Simulation summary

crystal  symmetry  case  functional  result
Co4ThLaB4  Cmmm, No. 65  -  r2SCAN+DMFT at 600 K with a fixed double counting, paramagnetic  Eg (DMFT, paramagnetic) 0.0 eV; correlation-induced mass enhancement calculated with DMFT 1.11; DMFT electronic specific heat coefficient per formula unit 8.1 mJ/(mol K²); largest DMFT instantaneous on-site magnetic moment (z component) 1.39 μB; max. long-lived local moment mz (DMFT, PM phase) 0.04 μB
Ru3Fe  P63/mmc, No. 194  -  PBEsol+DMFT at 600 K with a fixed double counting, paramagnetic  Eg (DMFT, paramagnetic) 0.0 eV; correlation-induced mass enhancement calculated with DMFT 1.39; DMFT electronic specific heat coefficient per formula unit 10.9 mJ/(mol K²); largest DMFT instantaneous on-site magnetic moment (z component) 2.00 μB; max. long-lived local moment mz (DMFT, PM phase) 0.53 μB
RuFeY2C2  Pmmm, No. 47  double counting: fixed, bands: r2scan, kelvin: 600  r2SCAN+DMFT at 600 K with a fixed double counting, paramagnetic  Eg (DMFT, paramagnetic) 0.0 eV; max. long-lived local moment mz (DMFT, PM phase) 0.86 μB; largest DMFT instantaneous on-site magnetic moment (z component) 1.89 μB
Cu6Ni2Al3GeS12  I-4  double counting: fixed, bands: pbesol, kelvin: 600  PBEsol+DMFT at 600 K with a fixed double counting, paramagnetic  Eg (DMFT, paramagnetic) 0.0 eV; correlation-induced mass enhancement calculated with DMFT 1.51; DMFT electronic specific heat coefficient per formula unit 77.4 mJ/(mol K²); max. long-lived local moment mz (DMFT, PM phase) 0.66 μB; largest DMFT instantaneous on-site magnetic moment (z component) 1.13 μB
Mn4Ti5  P-31m, No. 162  double counting: fixed, bands: pbesol, kelvin: 600  PBEsol+DMFT at 600 K with a fixed double counting, paramagnetic  Eg (DMFT, paramagnetic) 0.0 eV; correlation-induced mass enhancement calculated with DMFT 1.60; DMFT electronic specific heat coefficient per formula unit 53.8 mJ/(mol K²); max. long-lived local moment mz (DMFT, PM phase) 0.80 μB; largest DMFT instantaneous on-site magnetic moment (z component) 2.20 μB
Rh4MoV2LiSb4  P-42m, No. 111  double counting: fixed, bands: pbesol, kelvin: 600  PBEsol+DMFT at 600 K with a fixed double counting, paramagnetic  Eg (DMFT, paramagnetic) 0.0 eV; correlation-induced mass enhancement calculated with DMFT 1.47; DMFT electronic specific heat coefficient per formula unit 26.1 mJ/(mol K²); max. long-lived local moment mz (DMFT, PM phase) 0.61 μB; largest DMFT instantaneous on-site magnetic moment (z component) 2.02 μB
Fe4VTi3Sb4  I-42m, No. 121  -  PBEsol+DMFT at 600 K with a fixed double counting, paramagnetic  Eg (DMFT, paramagnetic) 0.0 eV; correlation-induced mass enhancement calculated with DMFT 1.85; DMFT electronic specific heat coefficient per formula unit 95.1 mJ/(mol K²); largest DMFT instantaneous on-site magnetic moment (z component) 1.91 μB; max. long-lived local moment mz (DMFT, PM phase) 0.80 μB
RhV  I41/amd, No. 141  double counting: fixed, bands: pbesol, kelvin: 600  PBEsol+DMFT at 600 K with a fixed double counting, paramagnetic  Eg (DMFT, paramagnetic) 0.0 eV; correlation-induced mass enhancement calculated with DMFT 1.37; DMFT electronic specific heat coefficient per formula unit 7.5 mJ/(mol K²); max. long-lived local moment mz (DMFT, PM phase) 0.40 μB; largest DMFT instantaneous on-site magnetic moment (z component) 1.92 μB
Mn2Ta Laves phase  -  double counting: fixed, bands: pbesol, kelvin: 600  PBEsol+DMFT at 600 K with a fixed double counting, paramagnetic  Eg (DMFT, paramagnetic) 0.0 eV; correlation-induced mass enhancement calculated with DMFT 1.90; DMFT electronic specific heat coefficient per formula unit 29.8 mJ/(mol K²); max. long-lived local moment mz (DMFT, PM phase) 1.10 μB; largest DMFT instantaneous on-site magnetic moment (z component) 2.32 μB
Al2Cr3V  P4mm, No. 99  double counting: fixed, bands: r2scan, kelvin: 600  r2SCAN+DMFT at 600 K with a fixed double counting, paramagnetic  Eg (DMFT, paramagnetic) 0.0 eV; correlation-induced mass enhancement calculated with DMFT 1.40; DMFT electronic specific heat coefficient per formula unit 21.0 mJ/(mol K²); max. long-lived local moment mz (DMFT, PM phase) 0.40 μB; largest DMFT instantaneous on-site magnetic moment (z component) 2.03 μB
V2Rh3O10  P42/mnm, No. 136  double counting: fixed, bands: pbesol, kelvin: 600  PBEsol+DMFT at 600 K with a fixed double counting, paramagnetic  Eg (DMFT, paramagnetic) 0.0 eV; correlation-induced mass enhancement calculated with DMFT 1.20; DMFT electronic specific heat coefficient per formula unit 20.1 mJ/(mol K²); max. long-lived local moment mz (DMFT, PM phase) 0.20 μB; largest DMFT instantaneous on-site magnetic moment (z component) 1.51 μB
Li4HgNiO3  P4/mmm  double counting: following, bands: pbesol, kelvin: 600  PBEsol+DMFT at 600 K, paramagnetic  Eg (DMFT, paramagnetic) 0.0 eV; correlation-induced mass enhancement calculated with DMFT 1.14; DMFT electronic specific heat coefficient per formula unit 1.8 mJ/(mol K²); max. long-lived local moment mz (DMFT, PM phase) 0.07 μB; largest DMFT instantaneous on-site magnetic moment (z component) 0.98 μB
In2IrCo3Hf2  Pn-3m, No. 224  double counting: fixed, bands: r2scan, kelvin: 600  r2SCAN+DMFT at 600 K with a fixed double counting, paramagnetic  Eg (DMFT, paramagnetic) 0.0 eV; max. long-lived local moment mz (DMFT, PM phase) 0.56 μB; largest DMFT instantaneous on-site magnetic moment (z component) 1.46 μB
CuMn3Po4  P4/nmm, No. 129  double counting: fixed, kelvin: 600  r2SCAN+DMFT at 600 K with a fixed double counting, paramagnetic  Eg (DMFT, paramagnetic) 0.0 eV; max. long-lived local moment mz (DMFT, PM phase) 4.01 μB; largest DMFT instantaneous on-site magnetic moment (z component) 4.09 μB
Pd3V2  Immm, No. 71  u: 5.2, double counting: fixed, bands: pbesol, kelvin: 600  PBEsol+DMFT at 600 K with U = 5.2 eV and a fixed double counting, paramagnetic  Eg (DMFT, paramagnetic) 0.0 eV; correlation-induced mass enhancement calculated with DMFT 2.04; DMFT electronic specific heat coefficient per formula unit 28.7 mJ/(mol K²); max. long-lived local moment mz (DMFT, PM phase) 1.15 μB; largest DMFT instantaneous on-site magnetic moment (z component) 2.28 μB
CrTiGe  P4/nmm, No. 129  -  PBEsol+DMFT at 600 K with a fixed double counting, paramagnetic  Eg (DMFT, paramagnetic) 0.0 eV; correlation-induced mass enhancement calculated with DMFT 1.80; DMFT electronic specific heat coefficient per formula unit 17.6 mJ/(mol K²); instantaneous local moment (DFT+DMFT) 2.3 μB; long-time local moment from DMFT 1.10 μB